Calculated properties

At the r2SCAN+rVV10 level, the reaction Ni* + THF(g) → Ni(THF)* at the added Ni atom (originally bonded to 4 Cl) on NiCl2(10-14) carrying one additional NiCl2 formula unit (1.44 nm^2 surface supercell) (remark: not checked against measurements) shows an energy of reaction for ligand uptake of -1.46 eV.
At the RPBE//r2SCAN+rVV10 level, the reaction Cu(OiPr)* + Cl* + iPrOH(g) → Cu(OiPr)2* + HCl(g) at a top Cu atom (originally bonded to 4 Cl) on (001)-oriented CuCl2 surface (1.67 nm^2 surface supercell) (remark: not checked against measurements; a lower magnetic state may exist; a state may be metastable; its electronic state is in doubt) shows an energy of reaction for ligand uptake of 1.47 eV.
According to rev-vdW-DF2//r2SCAN+rVV10, the reaction CuCl(NH3)* + NH3(g) → CuCl(NH3)2* at a top Cu atom (originally bonded to 1 O) on clean Cu2O(111) surface (1.24 nm^2 surface supercell) (remark: not checked against measurements; a state may be metastable; another spin state is close in energy; its electronic state is in doubt) has an energy of reaction for ligand uptake of -0.86 eV.
At the r2SCAN+rVV10 level, the reaction Cd* + F* + Hacac(g) → Cd(acac)* + HF(g) at a top Cd atom (originally bonded to 7 F) on (111)-oriented CdF2 surface (1.50 nm^2 surface supercell) (remark: not checked against measurements) shows an energy of reaction for ligand uptake of -0.04 eV.